| formula | symmetry | case | functional | remark | result |
|---|---|---|---|---|---|
| ordered Ba0.5Ca0.5Bi | Imm2 | - | r2SCAN meta-GGA | - | mass density 6.25 g/cm^3; energy above the convex hull of competing phases 96 meV/atom; cohesive energy of the solid 3.10 eV per atom; electronic density of states at the Fermi level N(E_F) 0.16 per eV per atom |
| Tm3Au4 | R-3 | - | DFT (PBE) | 4f moments left out | magnetic moment per atom 0.0 μB per atom |
| GdPtCu3Be | R3m | - | r2SCAN meta-GGA | - | E_form -0.4 eV per atom |
| LiMgPdBi | F-43m | - | r2SCAN meta-GGA | - | E_form -0.5 eV per atom |
| Ba2VH6 | Fm-3m | - | r2SCAN meta-GGA | - | computed smallest valence-to-conduction band separation at the same k-point 1.98 eV |
| EuSeO3 | P-1 | - | r2SCAN meta-GGA | - | cell volume per atom 18 Å³/atom |
| Cu2Ni2MnF10 | P21/c | - | a study of an altermagnet's splitting in HSE06 (with r2SCAN+U's k-mesh correction) | from a coarse k-mesh | average altermagnetic spin splitting (HSE06) 0.087 eV |
| Cs4LiCl5 | P4/m | - | r2SCAN+rVV10 | - | E_form -2.2 eV per atom |
| Cm2Mo3Si4 | P21/c | - | r2SCAN meta-GGA | - | mass density 9.68 g/cm^3; energy above the convex hull of competing phases -31 meV/atom; cohesive energy of the solid 5.37 eV per atom; electronic density of states at the Fermi level N(E_F) 0.49 per eV per atom |
| MgSb2O4 | I4/mmm | - | HSE06 hybrid DFT | - | computed smallest valence-to-conduction band separation at the same k-point 2.13 eV |
| YPtGa | P-62m | - | r2SCAN meta-GGA | - | mass density 10.01 g/cm^3; energy above the convex hull of competing phases 35 meV/atom; cohesive energy of the solid 5.38 eV per atom; electronic density of states at the Fermi level N(E_F) 0.74 per eV per atom |
| TlCuSb2Te4 | Cmc21 | temperature: 300, doping: 20 | r2SCAN meta-GGA | - | two-signed Seebeck coefficient at 300 K 0 μV K⁻¹ |